An In atom (with a share of the trapped electrons; neighbours O at 2.15, 2.24, 2.25 and 2.37 Å; nearest metal Ga at 2.76 Å; 2.87 Å from the defect) at interstitial H (charge -1; as a hydroxyl; nearest metals Zn at 2.4 Å, In at 2.6 Å, In at 2.7 Å, Ga at 2.9 Å and Zn at 2.9 Å) in amorphous multicomponent oxide with In, Ga and Zn cations in a mole ratio of 1:1:2 was studied in r2SCAN (remark: such values missed their lab check, which had only other elements; a learned potential made the glass; it may ionize in a larger cell; metals trap two of the electrons, and in HSE06 such forms are almost never as stable as charge +1; includes a lasting rearrangement of the glass; the sign means little, as η is near 1), where its ¹¹⁵In nuclear quadrupole coupling constant (C_Q) equals -211 MHz and its asymmetry η_Q of the quadrupole coupling tensor equals 0.90.
Within r2SCAN, an In atom (bonded to 6 O; 3.44 Å from the defect) at an O vacancy with one H 2.8 Å away (charge -1; as H on metal; the missing O was bonded to 4 In; the metals nearest to the vacant site are In at 1.8 Å, In at 2.1 Å, In at 2.1 Å, In at 2.6 Å and In at 3.7 Å) in amorphous In2O3 (remark: such values missed their lab check, which had only other elements; a learned potential made the glass; it may ionize in a larger cell; metals trap two of the electrons, and in HSE06 such forms are almost never as stable as charge +1) is found to have a ¹¹⁵In nuclear quadrupole coupling constant (C_Q) of 182 MHz and an asymmetry η_Q of the quadrupole coupling tensor of 0.40.
An In atom (bonded to 5 O; 3.27 Å from the defect) at interstitial H (charge -1; as H on metal; nearest metals In at 1.8 Å, Ga at 2.2 Å, Zn at 2.6 Å, Zn at 2.7 Å and Ga at 2.9 Å) in amorphous multicomponent oxide with In, Ga and Zn cations in a mole ratio of 5:1:6 was studied in HSE06 on r2SCAN geometries (remark: such values missed their lab check, which had only other elements; a learned potential made the glass; usually not the lowest form at this charge), where its ¹¹⁵In nuclear quadrupole coupling constant (C_Q) equals 209 MHz.
Within HSE06 on r2SCAN geometries, an In atom (with a share of the trapped electrons; neighbours O at 2.17, 2.17, 2.21 and 2.22 Å; nearest metal In at 2.96 Å; 1.8 Å from the defect) at an O vacancy holding one H (charge -1; as H on metal; the missing O was bonded to 3 In; nearest metals In at 1.8 Å, In at 2.2 Å, In at 2.2 Å, In at 2.9 Å and In at 3.6 Å) in amorphous multicomponent oxide with In, Ga and Zn cations in a mole ratio of 10:1:1 (remark: such values missed their lab check, which had only other elements; a learned potential made the glass; it may ionize in a larger cell; metals trap two of the electrons, and in HSE06 such forms are almost never as stable as charge +1) is found to have a ¹¹⁵In nuclear quadrupole coupling constant (C_Q) of 271 MHz and an asymmetry η_Q of the quadrupole coupling tensor of 0.69.
Within r2SCAN, an In atom (bonded to 5 O; to 4 O without the defect; 2.71 Å from the defect) at an O vacancy holding two H (charge +2; as one H on metal and a hydroxyl; the missing O was bonded to 2 In and 2 Ga; nearest metals Ga at 1.8 Å, In at 2.4 Å, Ga at 2.4 Å, In at 2.4 Å and Ga at 3.4 Å) in indium gallium oxide (amorphous, 3 In per 1 Ga) (remark: such values missed their lab check, which had only other elements; a learned potential made the glass) is found to have a ¹¹⁵In nuclear quadrupole coupling constant (C_Q) of -381 MHz and an asymmetry η_Q of the quadrupole coupling tensor of 0.65.
An In atom (bonded to 6 O; 3.17 Å from the defect) at interstitial H (charge +1; as a hydroxyl; nearest metals Zn at 2.5 Å, Zn at 2.5 Å, In at 2.7 Å, In at 3.0 Å and In at 3.0 Å) in amorphous In-Zn oxide (In:Zn = 1:1) was studied in LAK on r2SCAN geometries (remark: such values missed their lab check, which had only other elements; a learned potential made the glass), where its ¹¹⁵In nuclear quadrupole coupling constant (C_Q) equals -224 MHz.
An In atom (bonded to 5 O; 3.59 Å from the defect) at an O vacancy (charge 0; the missing O was bonded to 3 In and 1 Ga; nearest metals Ga at 1.8 Å, In at 2.0 Å, In at 2.0 Å, In at 2.8 Å and In at 3.6 Å) in amorphous In-Ga oxide (In:Ga = 1:2) was studied in r2SCAN (remark: such values missed their lab check, which had only other elements; a learned potential made the glass), where its ¹¹⁵In nuclear quadrupole coupling constant (C_Q) equals 192 MHz and its asymmetry η_Q of the quadrupole coupling tensor equals 0.44.
An In atom (bonded to 5 O at 2.07 to 2.22 Å) (the lower in coupling of 2 such) in indium zinc oxide (amorphous, 5 In per 1 Zn) (defect-free, quenched sample 7) was studied in r2SCAN (remark: such values missed their lab check, which had only other elements; a learned potential made the glass), where its ¹¹⁵In nuclear quadrupole coupling constant (C_Q) equals 302 MHz and its asymmetry η_Q of the quadrupole coupling tensor equals 0.70.
Within HSE06 on r2SCAN geometries, an In atom (bonded to 4 O and 1 H; to 5 O without the defect; 2.12 Å from the defect) at an O vacancy holding one H (charge +1; as H on metal; the missing O was bonded to 1 In and 2 Ga; nearest metals Ga at 1.9 Å, In at 2.2 Å, Ga at 2.4 Å, Ga at 2.9 Å and Ga at 3.5 Å) in indium gallium oxide (amorphous, 1 In per 1 Ga) (remark: such values missed their lab check, which had only other elements; a learned potential made the glass) is found to have a ¹¹⁵In nuclear quadrupole coupling constant (C_Q) of 151 MHz.
Within HSE06 on r2SCAN geometries, an In atom (bonded to 5 O; 2.98 Å from the defect) at interstitial H (charge -1; as H on metal; nearest metals In at 1.8 Å, Zn at 2.2 Å, Zn at 2.5 Å, In at 2.7 Å and In at 3.0 Å) in indium zinc oxide (amorphous, 2 In per 1 Zn) (remark: such values missed their lab check, which had only other elements; a learned potential made the glass; usually not the lowest form at this charge; includes a lasting rearrangement of the glass) is found to have a ¹¹⁵In nuclear quadrupole coupling constant (C_Q) of -174 MHz.
Within HSE06 on r2SCAN geometries, an In atom (bonded to 6 O; 2.45 Å from the defect) at interstitial H (charge +1; as a hydroxyl; nearest metals Zn at 2.4 Å, Ga at 2.4 Å, In at 2.4 Å, Zn at 2.6 Å and In at 2.7 Å) in amorphous multicomponent oxide with In, Ga and Zn cations in a mole ratio of 2:1:3 (remark: such values missed their lab check, which had only other elements; a learned potential made the glass; includes a lasting rearrangement of the glass) is found to have a ¹¹⁵In nuclear quadrupole coupling constant (C_Q) of -193 MHz.
Within HSE06 on r2SCAN geometries, an In atom (bonded to 6 O; 3.41 Å from the defect) at an O vacancy holding two H (charge 0; as two H on metals; the missing O was bonded to 2 In and 1 Ga; nearest metals Ga at 1.9 Å, In at 2.0 Å, In at 2.1 Å, In at 3.4 Å and In at 3.8 Å) in indium gallium oxide (amorphous, 2 In per 1 Ga) (remark: such values missed their lab check, which had only other elements; a learned potential made the glass; the structure isn't a minimum in HSE06; includes a lasting rearrangement of the glass) is found to have a ¹¹⁵In nuclear quadrupole coupling constant (C_Q) of 338 MHz.
Within LAK on r2SCAN geometries, an In atom (bonded to 5 O; 3.76 Å from the defect) at an O vacancy holding one H (charge +1; as H on metal; the missing O was bonded to 2 In, 1 Ga and 1 Zn; nearest metals Ga at 1.7 Å, In at 2.2 Å, In at 2.3 Å, Zn at 2.7 Å and Ga at 3.2 Å) in amorphous multicomponent oxide with In, Ga and Zn cations in a mole ratio of 3:1:1 (remark: such values missed their lab check, which had only other elements; a learned potential made the glass; includes a lasting rearrangement of the glass) is found to have a ¹¹⁵In nuclear quadrupole coupling constant (C_Q) of 303 MHz.
An In atom (bonded to 5 O; to 6 O without the defect; 2.33 Å from the defect) at an O vacancy (charge +2; the missing O was bonded to 3 In and 1 Zn; nearest metals In at 2.3 Å, In at 2.3 Å, Zn at 2.5 Å, In at 2.5 Å and Ga at 3.4 Å) in amorphous multicomponent oxide with In, Ga and Zn cations in a mole ratio of 3:2:1 was studied in r2SCAN (remark: such values missed their lab check, which had only other elements; a learned potential made the glass; includes a lasting rearrangement of the glass), where its ¹¹⁵In nuclear quadrupole coupling constant (C_Q) equals 156 MHz and its asymmetry η_Q of the quadrupole coupling tensor equals 0.30.
Within HSE06 on r2SCAN geometries, an In atom (bonded to 6 O; 3.24 Å from the defect) at interstitial H (charge -1; as H on metal; nearest metals Ga at 1.5 Å, Ga at 2.5 Å, Ga at 2.7 Å, In at 2.9 Å and In at 3.2 Å) in amorphous multicomponent oxide with In, Ga and Zn cations in a mole ratio of 2:3:1 (remark: such values missed their lab check, which had only other elements; a learned potential made the glass; usually not the lowest form at this charge; the sign means little, as η is near 1) is found to have a ¹¹⁵In nuclear quadrupole coupling constant (C_Q) of -121 MHz.
Within HSE06 on r2SCAN geometries, an In atom (bonded to 5 O; 3.85 Å from the defect) (the lower in coupling of 2 such) at an O vacancy holding one H (charge +1; as H on metal; the missing O was bonded to 2 In and 1 Ga; nearest metals In at 2.0 Å, Ga at 2.0 Å, In at 2.1 Å, Ga at 3.2 Å and Zn at 3.6 Å) in amorphous multicomponent oxide with In, Ga and Zn cations in a mole ratio of 2:1:2 (remark: such values missed their lab check, which had only other elements; a learned potential made the glass; includes a lasting rearrangement of the glass) is found to have a ¹¹⁵In nuclear quadrupole coupling constant (C_Q) of -322 MHz.
Within HSE06 on r2SCAN geometries, an In atom (bonded to 5 O at 2.05 to 2.39 Å) in amorphous multicomponent oxide with In, Ga and Zn cations in a mole ratio of 1:4:1 (defect-free, quenched sample 8) (remark: such values missed their lab check, which had only other elements; a learned potential made the glass) is found to have a ¹¹⁵In nuclear quadrupole coupling constant (C_Q) of -208 MHz.
An In atom (bonded to 5 O; 2.75 Å from the defect) at interstitial H (charge +1; as a hydroxyl; nearest metals Zn at 2.3 Å, Zn at 2.4 Å, Zn at 2.6 Å, In at 2.8 Å and Zn at 3.0 Å) in amorphous In-Ga-Zn oxide (In:Ga:Zn = 5:1:3) was studied in r2SCAN (remark: such values missed their lab check, which had only other elements; a learned potential made the glass), where its ¹¹⁵In nuclear quadrupole coupling constant (C_Q) equals 185 MHz and its asymmetry η_Q of the quadrupole coupling tensor equals 0.76.
An In atom (bonded to 5 O; 2.77 Å from the defect) at an O vacancy with one H 4.0 Å away (charge +1; as H on metal; the missing O was bonded to 1 In and 2 Zn; the metals nearest to the vacant site are Zn at 1.8 Å, In at 2.2 Å, Zn at 2.3 Å, In at 2.8 Å and Ga at 3.1 Å) in amorphous InGaZnO4 (cooled at 270 K/ps) was studied in r2SCAN (remark: such values missed their lab check, which had only other elements; a learned potential made the glass; includes a lasting rearrangement of the glass), where its ¹¹⁵In nuclear quadrupole coupling constant (C_Q) equals 245 MHz and its asymmetry η_Q of the quadrupole coupling tensor equals 0.65.
Within LAK on r2SCAN geometries, an In atom (bonded to 4 O; to 5 O without the defect; 2.02 Å from the defect) at an O vacancy (charge 0; the missing O was bonded to 4 In; nearest metals In at 1.6 Å, In at 1.9 Å, In at 2.0 Å, In at 2.7 Å and In at 3.6 Å) in amorphous multicomponent oxide with In, Ga and Zn cations in a mole ratio of 4:1:1 (remark: such values missed their lab check, which had only other elements; a learned potential made the glass) is found to have a ¹¹⁵In nuclear quadrupole coupling constant (C_Q) of 155 MHz.
Within LAK on r2SCAN geometries, an In atom (bonded to 5 O; 2.81 Å from the defect) at interstitial H (charge -1; as a hydroxyl; nearest metals Zn at 2.6 Å, In at 2.8 Å, Ga at 2.8 Å, In at 2.8 Å and Zn at 2.9 Å) in amorphous multicomponent oxide with In, Ga and Zn cations in a mole ratio of 3:1:2 (remark: such values missed their lab check, which had only other elements; a learned potential made the glass; it may ionize in a larger cell; metals trap two of the electrons, and in HSE06 such forms are almost never as stable as charge +1) is found to have a ¹¹⁵In nuclear quadrupole coupling constant (C_Q) of 126 MHz.
Within r2SCAN, an In atom (bonded to 5 O; 3.66 Å from the defect) at an O vacancy (charge +2; the missing O was bonded to 1 In and 2 Ga; nearest metals Ga at 1.9 Å, In at 2.2 Å, Ga at 2.3 Å, Ga at 3.2 Å and Ga at 3.3 Å) in indium gallium oxide (amorphous, 1 In per 5 Ga) (remark: such values missed their lab check, which had only other elements; a learned potential made the glass) is found to have a ¹¹⁵In nuclear quadrupole coupling constant (C_Q) of 212 MHz and an asymmetry η_Q of the quadrupole coupling tensor of 0.17.